tetragonal CaLa2SnN [P4/mmm] was studied in HISS, where its lowest optical phonon at the zone centre (negative if imaginary) equals 89.59 cm⁻¹.

Within HSEsol, tetragonal Ti4Ni4In2BiSb [I-4] ((001) plane strained biaxially by -1%) is found to have a volume of 16.6 Å³ per atom.